Relaxed structures from a DFT study of CH3CH2CH3 adsorbed on Si/Ti-terminated Ti5Si3(0001)

They can include metastable forms and reference structures, such as a clean host or a free molecule. Learned potentials proposed many of the starting structures, and made any amorphous part.

A slab (C3H8Si36Ti54, net moment 1.6 μB), relaxed in rev-vdW-DF2 with the first 48 atoms held:
101
Lattice="12.894 0 0 -6.447 11.1665 0 0 0 25" pbc="T T F"
Si 6.447 0.807 6
Si 2.525 1.458 6
Si 10.369 1.458 6
Ti 0 1.858 6
Ti 4.838 2.793 6
Ti 8.056 2.793 6
Si 0 4.529 6
Si 3.922 5.18 6
Si 8.972 5.18 6
Ti 6.447 5.58 6
Ti -1.609 6.515 6
Ti 1.609 6.515 6
Si 6.447 8.251 6
Si -2.525 8.902 6
Si 2.525 8.902 6
Ti 0 9.303 6
Ti -4.838 10.237 6
Ti 4.838 10.237 6
Ti 4.298 0 7.276
Ti 8.596 0 7.276
Ti -2.149 3.722 7.276
Ti 2.149 3.722 7.276
Ti -4.298 7.444 7.276
Ti 4.298 7.444 7.276
Ti 1.609 0.929 8.552
Ti 11.285 0.929 8.552
Ti 6.447 1.864 8.552
Si 3.922 2.264 8.552
Si 8.972 2.264 8.552
Si 0 2.915 8.552
Ti 4.838 4.651 8.552
Ti 8.056 4.651 8.552
Ti 0 5.586 8.552
Si -2.525 5.987 8.552
Si 2.525 5.987 8.552
Si 6.447 6.637 8.552
Ti -1.609 8.373 8.552
Ti 1.609 8.373 8.552
Ti 6.447 9.308 8.552
Si -3.922 9.709 8.552
Si 3.922 9.709 8.552
Si 0 10.36 8.552
Ti 4.298 0 9.829
Ti 8.596 0 9.829
Ti -2.149 3.722 9.829
Ti 2.149 3.722 9.829
Ti -4.298 7.444 9.829
Ti 4.298 7.444 9.829
Ti 4.882 10.263 11.047
Si 6.442 0.778 11.081
Si 2.557 1.476 11.081
Si 10.341 1.475 11.122
Ti 0.003 1.827 11.063
Ti 4.865 2.809 11.079
Ti 8.026 2.81 11.086
Si -0.001 4.49 11.102
Si 3.894 5.191 11.081
Si 8.999 5.196 11.089
Ti 6.446 5.547 11.087
Ti -1.583 6.531 11.085
Ti 1.585 6.534 11.082
Si 6.448 8.22 11.121
Si -2.559 8.921 11.102
Si 2.573 8.93 11.118
Ti 0.003 9.272 11.084
Ti -4.864 10.257 11.062
Ti 4.305 0.012 12.535
Ti 8.56 0.03 12.529
Ti 2.161 3.721 12.535
Ti 10.726 3.724 12.542
Ti 4.309 7.399 12.529
Ti 8.586 7.426 12.542
Ti 1.589 0.918 13.429
Ti 6.439 1.846 13.466
Ti 4.818 4.654 13.466
Ti 8.082 4.666 13.475
Ti -0.002 5.577 13.472
Ti -1.62 8.377 13.473
Ti 1.595 8.364 13.466
Si 3.9 9.697 13.525
Ti 11.262 0.92 13.555
Si -0.002 2.891 13.621
Ti 6.428 9.294 13.556
Si -3.944 9.719 13.619
Si 3.949 2.28 13.68
Si 8.93 2.289 13.69
Si -2.49 6.007 13.687
Si 2.485 6 13.688
Si 6.447 6.588 13.694
Si -0.009 10.318 13.691
H 12.034 1.037 15.666
H 6.917 9.905 15.663
H 10.427 0.162 15.866
H 5.356 8.949 15.861
C 11.31 0.575 16.386
C 6.155 9.506 16.382
H 10.962 1.405 17.017
H 6.702 8.788 17.009
C 5.589 10.668 17.201
H 6.413 11.143 17.759
H 4.896 10.266 17.959

A slab (C3H8Si36Ti54, net moment 1.7 μB), relaxed in rev-vdW-DF2 with the first 48 atoms held:
101
Lattice="12.894 0 0 -6.447 11.1665 0 0 0 25" pbc="T T F"
Si 6.447 0.807 6
Si 2.525 1.458 6
Si 10.369 1.458 6
Ti 0 1.858 6
Ti 4.838 2.793 6
Ti 8.056 2.793 6
Si 0 4.529 6
Si 3.922 5.18 6
Si 8.972 5.18 6
Ti 6.447 5.58 6
Ti -1.609 6.515 6
Ti 1.609 6.515 6
Si 6.447 8.251 6
Si -2.525 8.902 6
Si 2.525 8.902 6
Ti 0 9.303 6
Ti -4.838 10.237 6
Ti 4.838 10.237 6
Ti 4.298 0 7.276
Ti 8.596 0 7.276
Ti -2.149 3.722 7.276
Ti 2.149 3.722 7.276
Ti -4.298 7.444 7.276
Ti 4.298 7.444 7.276
Ti 1.609 0.929 8.552
Ti 11.285 0.929 8.552
Ti 6.447 1.864 8.552
Si 3.922 2.264 8.552
Si 8.972 2.264 8.552
Si 0 2.915 8.552
Ti 4.838 4.651 8.552
Ti 8.056 4.651 8.552
Ti 0 5.586 8.552
Si -2.525 5.987 8.552
Si 2.525 5.987 8.552
Si 6.447 6.637 8.552
Ti -1.609 8.373 8.552
Ti 1.609 8.373 8.552
Ti 6.447 9.308 8.552
Si -3.922 9.709 8.552
Si 3.922 9.709 8.552
Si 0 10.36 8.552
Ti 4.298 0 9.829
Ti 8.596 0 9.829
Ti -2.149 3.722 9.829
Ti 2.149 3.722 9.829
Ti -4.298 7.444 9.829
Ti 4.298 7.444 9.829
Si 6.447 0.765 11.101
Si 2.549 1.477 11.086
Si 10.339 1.475 11.087
Ti -0.003 1.828 11.081
Ti 4.865 2.807 11.086
Ti 8.027 2.81 11.082
Si 0 4.494 11.087
Si 3.893 5.197 11.094
Si 9.007 5.201 11.101
Ti 6.448 5.55 11.086
Ti -1.576 6.533 11.071
Ti 1.587 6.528 11.068
Si 6.443 8.22 11.087
Si -2.558 8.921 11.144
Si 2.554 8.919 11.088
Ti 0 9.263 11.071
Ti -4.875 10.259 11.072
Ti 4.862 10.255 11.082
Ti 4.28 0.02 12.534
Ti 8.607 0.004 12.535
Ti 2.146 3.718 12.538
Ti 10.748 3.712 12.536
Ti 4.3 7.45 12.539
Ti 8.572 7.449 12.537
Ti -0.006 5.6 13.445
Ti 1.592 8.37 13.448
Ti 11.269 0.938 13.467
Ti 1.622 0.952 13.467
Ti 6.444 1.856 13.47
Ti 4.816 4.664 13.473
Ti 8.06 4.657 13.47
Ti 6.43 9.286 13.467
Si -2.511 5.997 13.622
Ti -1.655 8.407 13.617
Si -3.984 9.742 13.639
Si 0 10.342 13.62
Si 3.955 2.295 13.691
Si 8.935 2.286 13.679
Si -0.003 2.883 13.677
Si 2.49 6.006 13.659
Si 6.438 6.595 13.692
Si 3.946 9.728 13.679
H -2.051 9.366 15.647
H -1.244 7.719 15.693
H -3.67 7.562 16.32
C -1.712 8.532 16.312
H 0.209 9.499 16.688
C -2.925 7.95 17.03
C -0.641 9.083 17.248
H -3.411 8.722 17.647
H -2.622 7.127 17.695
H -0.263 8.29 17.912
H -1.056 9.882 17.88

A slab (C3H8Si36Ti54, net moment 0.9 μB), relaxed in rev-vdW-DF2 with the first 48 atoms held:
101
Lattice="12.894 0 0 -6.447 11.1665 0 0 0 25" pbc="T T F"
Si 6.447 0.807 6
Si 2.525 1.458 6
Si 10.369 1.458 6
Ti 0 1.858 6
Ti 4.838 2.793 6
Ti 8.056 2.793 6
Si 0 4.529 6
Si 3.922 5.18 6
Si 8.972 5.18 6
Ti 6.447 5.58 6
Ti -1.609 6.515 6
Ti 1.609 6.515 6
Si 6.447 8.251 6
Si -2.525 8.902 6
Si 2.525 8.902 6
Ti 0 9.303 6
Ti -4.838 10.237 6
Ti 4.838 10.237 6
Ti 4.298 0 7.276
Ti 8.596 0 7.276
Ti -2.149 3.722 7.276
Ti 2.149 3.722 7.276
Ti -4.298 7.444 7.276
Ti 4.298 7.444 7.276
Ti 1.609 0.929 8.552
Ti 11.285 0.929 8.552
Ti 6.447 1.864 8.552
Si 3.922 2.264 8.552
Si 8.972 2.264 8.552
Si 0 2.915 8.552
Ti 4.838 4.651 8.552
Ti 8.056 4.651 8.552
Ti 0 5.586 8.552
Si -2.525 5.987 8.552
Si 2.525 5.987 8.552
Si 6.447 6.637 8.552
Ti -1.609 8.373 8.552
Ti 1.609 8.373 8.552
Ti 6.447 9.308 8.552
Si -3.922 9.709 8.552
Si 3.922 9.709 8.552
Si 0 10.36 8.552
Ti 4.298 0 9.829
Ti 8.596 0 9.829
Ti -2.149 3.722 9.829
Ti 2.149 3.722 9.829
Ti -4.298 7.444 9.829
Ti 4.298 7.444 9.829
Si 6.447 0.772 11.082
Si 2.56 1.479 11.105
Si 10.333 1.479 11.105
Ti 0 1.828 11.085
Ti 4.868 2.808 11.062
Ti 8.026 2.808 11.061
Si 0 4.498 11.084
Si 3.892 5.196 11.117
Si 9 5.195 11.116
Ti 6.447 5.535 11.062
Ti -1.579 6.535 11.082
Ti 1.578 6.535 11.081
Si 6.447 8.202 11.113
Si -2.551 8.921 11.083
Si 2.55 8.92 11.082
Ti 0 9.27 11.081
Ti -4.866 10.252 11.081
Ti 4.865 10.252 11.083
Ti -2.132 3.743 12.536
Ti 2.131 3.741 12.537
Ti -4.264 7.452 12.532
Ti 4.264 7.454 12.532
Ti 2.137 11.149 12.535
Ti -2.136 11.151 12.535
Ti 1.604 0.928 13.469
Ti 11.29 0.929 13.469
Ti 6.447 1.84 13.452
Ti 4.779 4.695 13.545
Ti 8.113 4.694 13.545
Ti 0 5.568 13.466
Ti -1.618 8.39 13.465
Ti 1.618 8.389 13.464
Ti 6.447 9.331 13.464
Si 3.93 2.272 13.595
Si 8.964 2.272 13.592
Si 6.446 6.653 13.557
Si 0 2.877 13.691
Si -2.477 6.017 13.685
Si 2.477 6.016 13.682
Si -3.951 9.733 13.683
Si 3.953 9.734 13.687
Si 0 10.327 13.691
H 6.446 3.768 14.724
C 6.449 3.848 15.879
H 4.268 4.057 15.906
H 8.63 4.057 15.897
H 5.184 5.617 16.056
H 7.713 5.618 16.052
H 6.449 2.788 16.194
C 5.172 4.546 16.325
C 7.727 4.547 16.32
H 5.058 4.489 17.418
H 7.845 4.489 17.413

A slab (C3H8Si36Ti54, net moment 1.7 μB), relaxed in rev-vdW-DF2 with the first 48 atoms held:
101
Lattice="12.894 0 0 -6.447 11.1665 0 0 0 25" pbc="T T F"
Si 6.447 0.807 6
Si 2.525 1.458 6
Si 10.369 1.458 6
Ti 0 1.858 6
Ti 4.838 2.793 6
Ti 8.056 2.793 6
Si 0 4.529 6
Si 3.922 5.18 6
Si 8.972 5.18 6
Ti 6.447 5.58 6
Ti -1.609 6.515 6
Ti 1.609 6.515 6
Si 6.447 8.251 6
Si -2.525 8.902 6
Si 2.525 8.902 6
Ti 0 9.303 6
Ti -4.838 10.237 6
Ti 4.838 10.237 6
Ti 4.298 0 7.276
Ti 8.596 0 7.276
Ti -2.149 3.722 7.276
Ti 2.149 3.722 7.276
Ti -4.298 7.444 7.276
Ti 4.298 7.444 7.276
Ti 1.609 0.929 8.552
Ti 11.285 0.929 8.552
Ti 6.447 1.864 8.552
Si 3.922 2.264 8.552
Si 8.972 2.264 8.552
Si 0 2.915 8.552
Ti 4.838 4.651 8.552
Ti 8.056 4.651 8.552
Ti 0 5.586 8.552
Si -2.525 5.987 8.552
Si 2.525 5.987 8.552
Si 6.447 6.637 8.552
Ti -1.609 8.373 8.552
Ti 1.609 8.373 8.552
Ti 6.447 9.308 8.552
Si -3.922 9.709 8.552
Si 3.922 9.709 8.552
Si 0 10.36 8.552
Ti 4.298 0 9.829
Ti 8.596 0 9.829
Ti -2.149 3.722 9.829
Ti 2.149 3.722 9.829
Ti -4.298 7.444 9.829
Ti 4.298 7.444 9.829
Si 6.447 0.774 11.094
Si 2.553 1.469 11.086
Si 10.339 1.47 11.087
Ti 0 1.816 11.073
Ti 4.863 2.81 11.086
Ti 8.03 2.81 11.085
Si 0 4.492 11.143
Si 3.885 5.201 11.101
Si 9.008 5.2 11.101
Ti 6.447 5.547 11.083
Ti -1.578 6.535 11.07
Ti 1.575 6.536 11.069
Si 6.447 8.217 11.087
Si -2.556 8.92 11.087
Si 2.554 8.919 11.088
Ti 0 9.277 11.069
Ti -4.866 10.251 11.08
Ti 4.865 10.25 11.082
Ti 4.294 0 12.538
Ti 2.156 3.695 12.534
Ti 10.74 3.7 12.537
Ti 4.31 7.454 12.536
Ti 8.586 7.451 12.536
Ti 2.153 11.164 12.539
Ti -1.601 8.361 13.445
Ti 1.598 8.359 13.448
Ti 1.636 0.928 13.467
Ti 11.257 0.926 13.467
Ti 6.448 1.839 13.472
Ti 4.829 4.652 13.47
Ti 8.064 4.651 13.47
Ti 6.447 9.29 13.467
Si -0.002 2.844 13.643
Ti 0.007 5.531 13.617
Si -2.509 5.993 13.621
Si 2.511 5.994 13.616
Si 3.965 2.278 13.691
Si 8.932 2.277 13.689
Si 6.447 6.593 13.682
Si -3.951 9.722 13.675
Si 3.95 9.72 13.679
Si 0 10.319 13.662
H 0.635 4.709 15.652
H -0.372 6.242 15.685
H -1.742 4.238 16.328
C 0.089 5.429 16.311
H 1.899 6.594 16.677
C -1.031 4.69 17.035
C 1.108 6.08 17.241
H -0.616 3.886 17.662
H -1.587 5.378 17.69
H 1.584 5.321 17.88
H 0.618 6.815 17.898

A slab (C3H8Si36Ti54, net moment 1.8 μB), relaxed in rev-vdW-DF2 with the first 48 atoms held:
101
Lattice="12.894 0 0 -6.447 11.1665 0 0 0 25" pbc="T T F"
Si 6.447 0.807 6
Si 2.525 1.458 6
Si 10.369 1.458 6
Ti 0 1.858 6
Ti 4.838 2.793 6
Ti 8.056 2.793 6
Si 0 4.529 6
Si 3.922 5.18 6
Si 8.972 5.18 6
Ti 6.447 5.58 6
Ti -1.609 6.515 6
Ti 1.609 6.515 6
Si 6.447 8.251 6
Si -2.525 8.902 6
Si 2.525 8.902 6
Ti 0 9.303 6
Ti -4.838 10.237 6
Ti 4.838 10.237 6
Ti 4.298 0 7.276
Ti 8.596 0 7.276
Ti -2.149 3.722 7.276
Ti 2.149 3.722 7.276
Ti -4.298 7.444 7.276
Ti 4.298 7.444 7.276
Ti 1.609 0.929 8.552
Ti 11.285 0.929 8.552
Ti 6.447 1.864 8.552
Si 3.922 2.264 8.552
Si 8.972 2.264 8.552
Si 0 2.915 8.552
Ti 4.838 4.651 8.552
Ti 8.056 4.651 8.552
Ti 0 5.586 8.552
Si -2.525 5.987 8.552
Si 2.525 5.987 8.552
Si 6.447 6.637 8.552
Ti -1.609 8.373 8.552
Ti 1.609 8.373 8.552
Ti 6.447 9.308 8.552
Si -3.922 9.709 8.552
Si 3.922 9.709 8.552
Si 0 10.36 8.552
Ti 4.298 0 9.829
Ti 8.596 0 9.829
Ti -2.149 3.722 9.829
Ti 2.149 3.722 9.829
Ti -4.298 7.444 9.829
Ti 4.298 7.444 9.829
Si 6.447 0.768 11.099
Si 2.553 1.472 11.088
Si 10.341 1.474 11.089
Ti 0 1.825 11.086
Ti 4.864 2.811 11.083
Ti 8.029 2.809 11.083
Si -0.001 4.496 11.104
Si 3.881 5.203 11.106
Si 9.005 5.199 11.099
Ti 6.445 5.549 11.083
Ti -1.582 6.533 11.068
Ti 1.572 6.537 11.062
Si 6.448 8.219 11.088
Si -2.556 8.92 11.09
Si 2.553 8.919 11.103
Ti -0.001 9.27 11.068
Ti -4.866 10.254 11.082
Ti 4.866 10.253 11.086
Ti 4.286 0 12.538
Ti 8.612 -0.001 12.539
Ti -2.14 3.708 12.539
Ti 2.139 3.699 12.537
Ti -4.304 7.454 12.538
Ti 4.312 7.464 12.537
Ti 1.629 0.933 13.47
Ti 11.265 0.94 13.472
Ti 6.448 1.855 13.47
Ti 4.836 4.652 13.469
Ti 8.065 4.655 13.47
Ti 0.002 5.564 13.507
Ti -1.597 8.366 13.454
Ti 1.628 8.382 13.503
Ti 6.453 9.289 13.469
Si -2.506 5.997 13.632
Si 2.516 5.992 13.597
Si 0 10.338 13.633
Si 3.959 2.283 13.682
Si 8.937 2.284 13.68
Si 0.001 2.867 13.693
Si 6.449 6.596 13.683
Si -3.95 9.725 13.684
Si 3.963 9.732 13.693
H 0.567 5.703 15.759
H 1.791 7.84 15.767
H -0.787 7.896 15.955
H -1.028 5.521 16.594
H 1.141 9.299 16.614
C -0.04 5.995 16.651
C 1.23 8.205 16.661
C -0.126 7.514 16.761
H 0.511 5.555 17.497
H 1.884 7.944 17.508
H -0.619 7.793 17.707
